With PBE, we obtain for the (1 1 0) facet of CaF2-type NiSi2 (film thickness 3.8 Å) an average nearest-neighbor distance of 2.311 Å, a distance between the top and bottom atomic planes of the slab of 2.069 Å and a minimum nearest-neighbour distance of 2.311 Å.
Calculations on the (0001) facet of Ge (space group P6_3/mmc) (film thickness 7.4 Å) with PBEsol yield an average nearest-neighbor distance of 2.767 Å, a distance between the top and bottom atomic planes of the slab of 4.358 Å and a minimum nearest-neighbour distance of 2.767 Å.
With PBEsol, we obtain for the (0 1 0) facet of Mn2CoNiP2 (space group P2_1/m) (film thickness 6.8 Å) an average nearest-neighbor distance of 2.220 Å, a distance between the top and bottom atomic planes of the slab of 5.283 Å and a minimum nearest-neighbour distance of 2.135 Å.
Calculations on a (111) film of Cr (about 11 Å thick, with Co for the outermost Cr) with PBEsol yield an average nearest-neighbor distance of 2.347 Å, an out-of-plane distance between the outermost atoms of 10.17 Å and a substituent–host nearest-neighbor distance in the film of 2.240 Å.
Calculations on a sheet of GeBiSbTe4 (space group P21/m) (1 layer) with rev-vdW-DF2 yield an average nearest-neighbor distance of 2.983 Å, an out-of-plane distance between the outermost atoms of 11.01 Å, a unit cell dimension a of 4.299 Å and a cell length b of 7.459 Å.
Calculations on the (1 1 0) facet of B2 TiCo (film thickness 10.5 Å) with PBE yield an average nearest-neighbor distance of 2.504 Å, a distance between the top and bottom atomic planes of the slab of 8.537 Å and a minimum nearest-neighbour distance of 2.379 Å.
Calculations on a sheet of VSeTe (space group P-3m1) (4 layers) with PBE+D3(BJ) yield an average nearest-neighbor distance of 2.549 Å, an out-of-plane distance between the outermost atoms of 22.57 Å and an average layer spacing d_avg of 6.372 Å.
With PBE, we obtain for the (10-10) facet of delafossite LaCuO2 (space group R-3m) (film thickness 7.8 Å) an average nearest-neighbor distance of 1.909 Å, a distance between the top and bottom atomic planes of the slab of 6.574 Å and a minimum nearest-neighbour distance of 1.741 Å.
Calculations on the (11-20) facet of ZrTiVN3 (space group P3m1) (film thickness 4.6 Å) with PBEsol yield an average nearest-neighbor distance of 2.024 Å, a distance between the top and bottom atomic planes of the slab of 3.073 Å and a minimum nearest-neighbour distance of 1.952 Å.
With PBEsol, we obtain for the (1 1 0) facet of CoNi2Cu (space group Pmm2) (film thickness 6.0 Å) an average nearest-neighbor distance of 2.414 Å, a distance between the top and bottom atomic planes of the slab of 4.150 Å and a minimum nearest-neighbour distance of 2.392 Å.
Calculations on a sheet of BaSnF4 (space group P4/nmm) (1 layer) with PBE+D3(BJ) yield an average nearest-neighbor distance of 2.348 Å, an out-of-plane distance between the outermost atoms of 8.300 Å and a unit cell dimension a of 4.408 Å.
With PBE, we obtain for the (1 0 0) facet of Ti2CSi (space group Pmn2_1) (film thickness 4.5 Å) an average nearest-neighbor distance of 2.142 Å, a distance between the top and bottom atomic planes of the slab of 3.215 Å and a minimum nearest-neighbour distance of 1.966 Å.
With PBEsol, we obtain for the (0 1 0) facet of orthorhombic WP2 (film thickness 11.1 Å) an average nearest-neighbor distance of 2.274 Å, a distance between the top and bottom atomic planes of the slab of 10.16 Å and a minimum nearest-neighbour distance of 2.145 Å.
With r2SCAN, we obtain for the (1 0 0) facet of NiAgCu2 (space group I-4m2) (film thickness 5.5 Å) an average nearest-neighbor distance of 2.545 Å, a distance between the top and bottom atomic planes of the slab of 3.988 Å and a minimum nearest-neighbour distance of 2.513 Å.
Calculations on the (11-20) facet of In2GaAlSb4 (space group P3m1) (film thickness 6.7 Å) with PBEsol yield an average nearest-neighbor distance of 2.706 Å, a distance between the top and bottom atomic planes of the slab of 5.170 Å and a minimum nearest-neighbour distance of 2.619 Å.
With PBEsol, we obtain for the (10-10) facet of hcp Cu (film thickness 13.1 Å) an average nearest-neighbor distance of 2.493 Å, a distance between the top and bottom atomic planes of the slab of 11.47 Å and a minimum nearest-neighbour distance of 2.456 Å.
With PBEsol, we obtain for the (1 1 0) facet of Y2Sc3N5 (space group I4/mmm) (film thickness 4.7 Å) an average nearest-neighbor distance of 2.162 Å, a distance between the top and bottom atomic planes of the slab of 2.379 Å and a minimum nearest-neighbour distance of 2.074 Å.
Calculations on a 2D form of C (space group Fmmm) (4L) with rev-vdW-DF2 yield an average nearest-neighbor distance of 1.424 Å, an out-of-plane distance between the outermost atoms of 10.12 Å and an average layer spacing d_avg of 3.374 Å.
Calculations on the (1 1 0) facet of TiN (film thickness 5.9 Å) with PBEsol yield an average nearest-neighbor distance of 1.997 Å, a distance between the top and bottom atomic planes of the slab of 4.399 Å and a minimum nearest-neighbour distance of 1.959 Å.
With rVV10, we obtain for a 2D form of WMoTe4 (space group Cm) (3L) an average nearest-neighbor distance of 2.765 Å, an out-of-plane distance between the outermost atoms of 17.93 Å and an average layer spacing d_avg of 7.138 Å.
With r2SCAN, we obtain for the (001) surface of HfO2 (space group Pbca) (5.1 Å film) an average nearest-neighbor distance of 2.005 Å, a distance between the top and bottom atomic planes of the slab of 4.210 Å and a minimum nearest-neighbour distance of 1.945 Å.
Calculations on the (010) surface of WMo (space group Cmmm) (4.5 Å film) with PBE yield an average nearest-neighbor distance of 2.583 Å, a distance between the top and bottom atomic planes of the slab of 2.140 Å and a minimum nearest-neighbour distance of 2.517 Å.
Calculations on the (11-20) facet of SiC (space group R-3m) (film thickness 13.9 Å) with PBE yield an average nearest-neighbor distance of 1.720 Å, a distance between the top and bottom atomic planes of the slab of 12.57 Å and a minimum nearest-neighbour distance of 1.357 Å.
With PBEsol, we obtain for a film with its surfaces parallel to the (110) planes of SiO2 (thickness of about 9 Å, with substitution of the outermost O by Se) an average nearest-neighbor distance of 1.832 Å, an out-of-plane distance between the outermost atoms of 10.02 Å and a substituent–host nearest-neighbor distance in the film of 2.366 Å.
With PBE, we obtain for the (11-20) facet of PdTeSe (space group P3m1) (film thickness 5.9 Å) an average nearest-neighbor distance of 2.546 Å, a distance between the top and bottom atomic planes of the slab of 3.698 Å and a minimum nearest-neighbour distance of 2.461 Å.
With LDA, we obtain for the (1 0 0) facet of Ni2GeSi (space group P2_1) (film thickness 4.5 Å) an average nearest-neighbor distance of 2.300 Å, a distance between the top and bottom atomic planes of the slab of 3.157 Å and a minimum nearest-neighbour distance of 2.243 Å.
With PBEsol, we obtain for the (1 0 1) facet of ThCr2Si2-type SrCo2P2 (film thickness 7.1 Å) an average nearest-neighbor distance of 2.329 Å, a distance between the top and bottom atomic planes of the slab of 6.012 Å and a minimum nearest-neighbour distance of 2.106 Å.
With PBEsol, we obtain for the (0 1 0) facet of zuktamrurite (FeP2) (film thickness 16.8 Å) (remark: doubtful) an average nearest-neighbor distance of 2.204 Å, a distance between the top and bottom atomic planes of the slab of 15.60 Å and a minimum nearest-neighbour distance of 2.116 Å.
With PBE, we obtain for the (100) surface of D022 TaAl3 (space group I4/mmm) (9.7 Å film) an average nearest-neighbor distance of 2.716 Å, a distance between the top and bottom atomic planes of the slab of 7.771 Å and a minimum nearest-neighbour distance of 2.660 Å.
Calculations on a 2D form of beta-GaSe (3L) with PBE+D3(BJ) yield an average nearest-neighbor distance of 2.468 Å, an out-of-plane distance between the outermost atoms of 20.81 Å and an average layer spacing d_avg of 7.988 Å.
Calculations on the (0 1 0) facet of ScCu3In2O6 (space group C2/m) (film thickness 9.8 Å) with PBEsol yield an average nearest-neighbor distance of 1.884 Å, a distance between the top and bottom atomic planes of the slab of 8.081 Å and a minimum nearest-neighbour distance of 1.797 Å.
Calculations on the (1 0 0) facet of MgZnHgTe3 (space group Imm2) (film thickness 8.9 Å) with PBEsol yield an average nearest-neighbor distance of 2.680 Å, a distance between the top and bottom atomic planes of the slab of 7.361 Å and a minimum nearest-neighbour distance of 2.589 Å.